## AsBi₂Lu₄P [No. 10]
HSE results
calculated band gap: 0.00 eV

## AlRbSe₂ [No. 140]
PET-OMAD-S (machine-learned potential) results
lowest zone-center optical phonon frequency (negative if imaginary): 57.11 cm-1
κ_l,avg (300 K): 2.352 W m-1 K-1
lattice contribution to the thermal conductivity normal to the c axis at 300 K: 1.015 W m-1 K-1
c-axis lattice thermal conductivity at 300 K: 5.025 W m-1 K-1
average κ_L at 300 K (isotopically pure): 2.387 W m-1 K-1

## As₄OS₃ [No. 1]
rVV10 results
ΔE_f: -0.30 eV atom⁻¹

## AlNi₂Pd [No. 123]
PBEsol+DMFT results
largest lasting magnetic moment of any d shell in the paramagnetic regime: 0.232 μB
largest instantaneous d-shell magnetic moment: 1.009 μB
QP mass enhancement: 1.860

## Cr₃N [No. 182], -4.5% biaxial strain parallel to (0001)
HSE12s results
lowest zone-center optical phonon frequency (negative if imaginary): -70.86 cm-1

## MoWB [Cmcm]
r²SCAN results
density of states within about 0.2 eV of the Fermi energy: 0.384 states/eV per atom
mean ρ_0 × λ over crystal directions: 10.60 10⁻¹⁶ Ω m²

## half-Heusler CoSbTi, +2.4% biaxial strain parallel to (001)
DFT-LDA results
average volume per atom: 16.5 Å³ per atom

## F₂LuS₂Sc [No. 74]
r2SCAN+SOC results
ΔE_f: -3.12 eV atom⁻¹

## GeN₂Zn [No. 194]
DFT-LDA results
remark: doubtful
density of states within about 0.2 eV of the Fermi energy: 0.376 states/eV per atom

## HfZrRu2Sb2 [P-4m2]
HSEsol results
elastic stiffness c33: 256.6 GPa
elastic stiffness c44: 41.32 GPa
ν (Hill average): 0.377
polycrystalline longitudinal elastic wave velocity v_l: 4.781 km/s
polycrystalline shear wave velocity: 2.125 km/s
θ_D from elastic constants: 262.4 K

## Cl₃In [No. 12]
r2SCAN+D4 results
ΔE_f: -1.45 eV atom⁻¹
measured: formation enthalpy = -128.4 kcal/mol, or -1.392 eV/atom (298 K)

## AlHfPd₂ [No. 123]
MACE-MPA-0 (machine-learned potential) results
incompressibility: 143 GPa